Computed values

When KYS2 (R-3m) is calculated with r2SCAN, the a-axis length is 4.042 Å and the c-axis length is 21.95 Å. Experiment gives it a = 4.022, c = 21.85 Å (α-NaFeO2 type).
We ran r2SCAN on ordered In0.5Ga0.5N (R-3m) and found that its a-axis length is 3.143 Å, its c-axis length is 15.48 Å, its crystallographic density D_x is 7.997 g cm⁻³, its average nearest-neighbor distance is 2.194 Å and its minimum distance between any two atoms is 2.159 Å.
When gold on the platinum site in Hf2IrPtSi2 (Pmc21) (substituted fraction x = 1/4) is calculated with PBEsol, the a-axis length is 3.869 Å, the cell length b is 7.470 Å, the c-axis length is 6.510 Å, the mean dopant–neighbour distance over the 4 closest atoms is 2.536 Å and the per-atom volume change ΔV/V_0 is 0.551 %.
We ran PBE on indium on the silicon site in tetragonal Pt2Si (substituted fraction x = 1/8) and found that its a-axis length is 4.014 Å, its c-axis length is 6.058 Å, its mean dopant–neighbour distance over the 8 closest atoms is 2.670 Å and its per-atom volume change ΔV/V_0 is 3.088 %.
We ran PBE on cobalt on the germanium site in 2H-GeC (substituted fraction x = 1/24) and found that its a-axis length is 3.238 Å, its c-axis length is 5.356 Å, its mean dopant–neighbour distance over the 4 closest atoms is 1.929 Å and its per-atom volume change ΔV/V_0 is -0.449 %.
We ran PBEsol on Mo6SbS8 (R-3) and found that its a-axis length is 9.081 Å and its c-axis length is 11.16 Å.
We ran LDA on ordered CdTe0.75Se0.25 (R3m) (biaxially strained by -3% in the (111) plane) and found that its a-axis length is 8.675 Å and its c-axis length is 11.25 Å.
We ran PBEsol on fluorine on the oxygen site in stishovite (SiO2) (substituted fraction x = 1/16) and found that its a-axis length is 4.258 Å, its c-axis length is 2.722 Å, its mean dopant–neighbour distance over the 3 closest atoms is 1.969 Å and its per-atom volume change ΔV/V_0 is 4.512 %.
We ran PBE on TlInP2S7 (C2) and found that its a-axis length is 8.915 Å, its cell length b is 10.17 Å, its c-axis length is 6.854 Å and its interaxial angle β in the conventional cell is 101.1 deg.
We ran r2SCAN on Sc2InN3 (Immm) and found that its a-axis length is 3.230 Å, its cell length b is 4.558 Å and its c-axis length is 9.621 Å.
When GaAl2P3 (P3m1) is calculated with PBEsol, the a-axis length is 3.861 Å, the c-axis length is 9.456 Å, the crystallographic density D_x is 2.946 g cm⁻³, the average nearest-neighbor distance is 2.363 Å and the minimum distance between any two atoms is 2.359 Å.
When cobalt on the ruthenium site (site 3 of 3) in MoRu5 (P-6m2) (20% Co-doped) is calculated with LDA, the a-axis length is 2.673 Å, the c-axis length is 12.57 Å, the mean dopant–neighbour distance over the 12 closest atoms is 2.587 Å and the per-atom volume change ΔV/V_0 is -3.324 %.
When phosphorus on the sulfur site (site 1 of 2) in Al4TeSeS2 (P3m1) (substituted fraction x = 1/8) is calculated with PBE+D3(BJ), the a-axis length is 3.733 Å, the c-axis length is 15.93 Å, the mean dopant–neighbour distance over the 3 closest atoms is 2.336 Å and the per-atom volume change ΔV/V_0 is -0.911 %.
We ran PBEsol on beta1-NiZn and found that its a-axis length is 2.669 Å, its c-axis length is 3.233 Å, its crystallographic density D_x is 8.946 g cm⁻³, its average nearest-neighbor distance is 2.485 Å and its mean nearest-neighbour (NN) distance of nickel for a coordination number of 12 is 2.546 Å. Measurements on it find a = 2.751, c = 3.211 Å (tetragonal).
When Ag substituting for Hg in Cu2HgBr4 (I-42m) (1 in 5) is calculated with r2SCAN, the a-axis length is 5.649 Å, the c-axis length is 12.00 Å, the mean dopant–neighbour distance over the 4 closest atoms is 2.676 Å and the per-atom volume change ΔV/V_0 is -0.761 %.
We ran PBEsol on aluminum on the mercury site in Cd2HgS3 (I-4m2) (substituted fraction x = 1/5) and found that its a-axis length is 4.138 Å, its c-axis length is 17.41 Å, its mean dopant–neighbour distance over the 4 closest atoms is 2.290 Å and its per-atom volume change ΔV/V_0 is -0.829 %.